HISS run on Al vacancy near the interface of Si₃N₄ deposited on the polar faces of Al₀.₂₅Ga₀.₇₅N, 3.2 Å into the Al0.25Ga0.75N from interface 1, the metal face, (0001), of Al0.25Ga0.75N against Si3N4, at a site bonded to 4 N, Fermi level at the VBM of Al0.25Ga0.75N, against fcc Al (remark: one site in one model; the defect moves or rebonds away from this site; a hybrid's energy for a metal is a doubtful reference; not checked against measurements) finished: E_f (q = -1) = 11.43 eV, E_f (q = -2) = 13.74 eV
DFT (r2SCAN) run on RuTi [#221], substitutional Mg impurity at the Ti site, chemical potentials bounded by the elemental phases or spontaneous vacancy formation, competing compounds not considered (remark: not checked against measurements; may not be converged with the cell's size) finished: defect formation energy of dissolved Mg, Ru-rich chemical potentials, bulk Mg reference = -0.64 eV, defect formation energy of dissolved Mg, Ti-rich chemical potentials, bulk Mg reference = 1.06 eV
hybrid DFT (HSE06) run on wurtzite InN [#186], substitutional Au impurity at the In site finished: d_min(Au–N), q = +2 = 2.04 Å, distance of the Au atom from the lattice site, charge +2 = 0.89 Å
r2SCAN with half a core hole run on amorphous Ga-Zn oxide (Ga:Zn = 1:5), O atom (neighbours Ga at 1.84 Å (which has 4 O), Zn at 1.90 Å (4 O), Zn at 1.98 Å (4 O)), defect-free, quenched sample 2, 1 eV broadening, energy scale calibrated to ZnO's measured peak (remark: such values missed their lab check; a learned potential made the glass) finished: onset energy of the oxygen K-edge NEXAFS spectrum at the 0.25 Mb level = 532.02 eV, O K-edge XAS centroid (528–548 eV) = 538.74 eV, X-ray energy at which the O K-edge absorption has its only peak = 537.1 eV
BEEF-vdW on rescaled rev-vdW-DF2 geometries run on Sn_Si defect 5.0 Å beneath the Ni/Si-terminated (010) surface of NiSi, lattice parameters b < a < c (remark: the same calculation in rev-vdW-DF2 missed its lab check on pure metals) finished: energy to substitute tin for silicon, with solid α-tin and solid silicon as reservoirs = 1.39 eV
PBE0-D3(BJ) on r2SCAN+rVV10 geometries run on amorphous LaAlO3, reaction La-O + CH3OH → La-OCH3 + H-O of one molecule with one La-O bond, at one 2.45 Å bond picked for a low transition state, with the attacked La bonded to 7 O, and the leaving O to 1 Al and 2 La at angles of 96° and 122° to the bond (remark: a learned potential made the glass) finished: calculated Γ-point band gap of the cell before the molecule is introduced = 6.00 eV
r2SCAN+rVV10//rev-vdW-DF2 run on CH₃CNC(CH)CH₂ adsorbate on Al/Cu-terminated θ-phase CuAl₂(101) (remark: the same calculation in rev-vdW-DF2 missed its lab check) finished: E_form (ref. CH₄(g), NH₃(g), H₂(g)) = 6.76 eV
TASK run on O_i point defect near the interface of a-ZrO₂ on a-Al₂O₃, 4.3 Å into amorphous ZrO₂ from interface 1, bonded to 1 O + 2 Zr at charge +2 and to 3 Zr at charge -2 (remark: one site in one model; one charge is only metastable; the glass itself may hold the carrier; its depth differs with its charge; the same calculation in HSE06 missed its lab check) finished: +1/0 CTL referenced to the VBM of amorphous ZrO₂ = -0.04 eV
DFT (PBEsol) run on polar orthorhombic (Pca21) HfO2 with Tm on 12.5% of the cation sites and compensating vacancies on 3.12% of the O sites, stress-free, one quasi-random Hf28Tm4O62 cell, uniform polarization reversal with the polar and spacer layers swapping roles (remark: not checked against measurements) finished: energy barrier to polarisation reversal, ΔEb = 47.3 meV per formula unit, energy of the switched state relative to the initial state, with the dopant sites unchanged = 38.8 meV per formula unit, spontaneous polarisation along c, taken as half the switched charge = 43.1 μC cm⁻²
DFT (r2SCAN) run on Ti diffusion along the Σ5 (001) twist grain boundary in bcc Mo (remark: this method missed its lab check) finished: energy of Ti in the substitutional position above its ground-state configuration there = 0.00 eV, energy of the Ti–vacancy pair on the Mo lattice sites above the Ti ground-state configuration there = 1.33 eV, Ti interstitial(cy) energy relative to the Ti ground-state configuration there = 1.97 eV
DFT (r2SCAN) run on Ba,W-codoped polar orthorhombic Hf₀.₅Zr₀.₅O₂ (Pca2₁) with 6.25% Ba and 6.25% W on the cation sites, stress-free, one SQS (Hf₁₄Zr₁₄Ba₂W₂O₆₄), homogeneous switching, polar layers become spacers and spacers become polar (remark: the same calculation in r2SCAN+rVV10 missed its lab check; real films switch at far lower fields) finished: intrinsic coercive field from the maximum slope of the switching path, forward = 4.5 MV/cm, intrinsic coercive field from max. dE/dP along the path, backward switching = 6.7 MV/cm
collision-limit rate theory on ωB97M-V//ωB97X-D3(BJ) run on the gas-phase ligand exchange YCp3 + AlH3 → YHCp2 + AlH2Cp (remark: not checked against measurements; no saddle was found, and the real rate may be far lower) finished: log₁₀ of the upper-bound fraction of reactive collisions at 100 °C (infinite-pressure limit) = -9.9, log₁₀ of the upper-bound fraction of reactive collisions at 200 °C (infinite-pressure limit) = -7.0, log₁₀ of the upper-bound fraction of reactive collisions at 300 °C (infinite-pressure limit) = -5.1, log₁₀ of the upper-bound fraction of reactive collisions at 400 °C (infinite-pressure limit) = -3.8
RPBE+D4 run on Ru at the coincidence interface of Ir(111) with two sheets of graphene, 0.83 nm² per solute atom, 13:16 coincidence of surface unit cells, 13.9° in-plane rotation, strain in graphene of -0.5% and -0.5% (remark: the same calculation in r2SCAN missed its lab check; an idealized interface, with no sites tried inside the graphene) finished: Rice-Wang ΔW_sep per solute, solute retained on the cleaved Ir surface (< 0 embrittling) = 0.00 eV
DFT (r2SCAN) run on MoB [#141] (remark: not checked against measurements) finished: areal ballistic conductance for transport normal to the (001) plane = 0.586 ×10¹⁵ S/m², areal ballistic conductance for transport normal to the (100) plane = 0.782 ×10¹⁵ S/m², areal ballistic conductance for transport normal to the (110) plane = 0.762 ×10¹⁵ S/m², areal ballistic conductance for transport normal to the (101) plane = 0.778 ×10¹⁵ S/m², areal ballistic conductance for transport normal to the (111) plane = 0.760 ×10¹⁵ S/m², orientation-averaged ballistic conductance per unit area = 0.722 ×10¹⁵ S/m²
PBEsol on r2SCAN geometries run on Li atom occupying an Ir site in amorphous Ir₄₅Ta₅₅, site average (remark: not checked against measurements; a learned potential made the glass; only 2 sites gave a value) finished: E_sub (vs. bulk Li and bulk Ir) = 1.24 eV
binary-encounter-Bethe (BEB) theory on G0W0 levels//ωB97X-D3(BJ) run on gaseous AlCl3(SMe2), name: trichloro(dimethyl sulfide)aluminium (remark: not checked against measurements) finished: electron collisional ionisation rate coefficient in a Maxwellian plasma with kT_e = 2 eV = 4.2e-16 m³/s, electron collisional ionisation rate coefficient in a Maxwellian plasma with kT_e = 3 eV = 4.1e-15 m³/s, electron collisional ionisation rate coefficient in a Maxwellian plasma with kT_e = 5 eV = 3e-14 m³/s, electron collisional ionisation rate coefficient in a Maxwellian plasma with kT_e = 10 eV = 1.6e-13 m³/s
r2SCAN+rVV10 with HSE06 band edges run on ordered Mg₀.₅Zn₀.₅Se [#115], substitutional Mn impurity at the Mg site, alloy with an ordered atomic arrangement (remark: less sure for a partly filled d or f shell; the host's gap may be too narrow; this method missed its lab check) finished: (+/0) level relative to the valence band maximum = 0.34 eV, (+/0) level's depth below the conduction band minimum = 2.60 eV
r2SCAN + T-matrix and Boltzmann transport run on rutile SnO₂, substitutional Se impurity at the O site, isotropic average, charge-neutral defect, Se displaced from the lattice site after relaxation (remark: this method missed its lab check) finished: phononic thermal conductivity at 300 K with 1 × 10¹⁷ defects per cubic centimeter = 47.1 W m⁻¹ K⁻¹, phonon heat conductivity for 1 × 10¹⁸ defects per cubic centimetre at 300 K = 46.8 W m⁻¹ K⁻¹, phononic thermal conductivity at 300 K with 1 × 10¹⁹ defects per cubic centimetre = 44.4 W m⁻¹ K⁻¹, 300 K lattice thermal conductivity at a defect density of 1E20 cm-3 = 32.1 W m⁻¹ K⁻¹, 300 K lattice thermal conductivity at a defect density of 1E21 cm-3 = 14.5 W m⁻¹ K⁻¹
transition-state theory on r2SCAN+rVV10 run on individual Cu atom on the (0001) surface of Re (remark: this method missed its lab check on barriers) finished: single-path hopping rate in the most favourable direction at 25 °C = 1.3e+09 s⁻¹, single-path hopping rate in the most favourable direction at 100 °C = 5.7e+09 s⁻¹, single-path hopping rate in the most favourable direction at 250 °C = 3.2e+10 s⁻¹, single-path hopping rate in the most favourable direction at 400 °C = 8.4e+10 s⁻¹
harmonic transition-state theory on RPBE//rev-vdW-DF2 run on WCl* → W* + Cl* on Si-terminated tetragonal WSi₂(112) with 4.8 preadsorbed I atoms per nm², in-plane cell area 1.24 nm² (remark: the surface itself rearranges; the layer rearranges into a higher form than its reference, and a lower one may exist; the saddle has no imaginary mode on a rigid slab) finished: log10 of the reverse rate constant in s⁻¹ at 300 °C, per site at unit coverages = 9.9
hybrid DFT (HSE06) run on zinc-blende ZnS [F-43m], interstitial Ga, in the lowest form on its migration path (remark: a rival form or path lies close; not checked against measurements) finished: Ω_rel for q = +3 with EF at the valence-band maximum = 30.2 Å³, relaxation volume for q = +3, EF at the CBM = 60.5 Å³
HSE06+D3(BJ) run on S at the O site near the interface of a-HfO₂ on ML MoS₂, at a depth of 0.9 Å in amorphous HfO₂ from interface 2, 3-fold coordinated by Hf (remark: one site in one model; this method missed its lab check) finished: Fermi contact coupling of 33S at the atom carrying the most spin, charge state +3 = 45.7 MHz
HISS run on wurtzite GaN, Ga vacancy adjacent to a substitutional Mg impurity at the Ga site, total magnetic moment 1 μB for q = +1 and 0 μB for q = 0 finished: total mass-weighted distortion ΔQ (+1/0) = 1.89 amu^½ Å, largest atomic displacement between the +1 and 0 charge states = 0.12 Å
HSE06 (relaxed in HSE06) + transition-state theory with r2SCAN prefactors run on interstitial H in non-crystalline In-Si oxide of metal ratio In:Si = 5:1, structure 3, 155 atoms per cell (remark: a learned potential made the glass; the activation energy is too high, to judge by measurements on In-Ga-Zn oxides) finished: Ea(D) of the defect (q = +1, 100–400 °C) = 1.46 eV, log D0 (base 10, D0 in cm²/s) from the Arrhenius relation D = D0 exp(-Ea/kT), q = +1, 100 to 400 °C = -1.0